- 4H-carborundum, silicon self-interstitial, 4H polytype, -2 charge state, Si site with 4 C neighbors at 1.88–1.89 Å: r2SCAN (remark: such values missed their lab check) initial-state C 1s binding-energy shift from the perfect crystal (one atom 2.1 Å from the defect's centre) -1.22 eV, initial-state C 1s binding-energy shift from the perfect crystal (one atom 2.2 Å from the defect's centre) -1.19 eV, initial-state C 1s binding-energy shift from the perfect crystal (mean over 2 atoms 2.3 Å from the defect's centre) -0.96 eV, initial-state C 1s binding-energy shift from the perfect crystal (one atom 3.6 Å from the defect's centre) -0.48 eV, initial-state C 1s binding-energy shift from the perfect crystal (one atom 3.7 Å from the defect's centre) -0.54 eV, initial-state C 1s binding-energy shift from the perfect crystal (one atom 4.7 Å from the defect's centre) -0.87 eV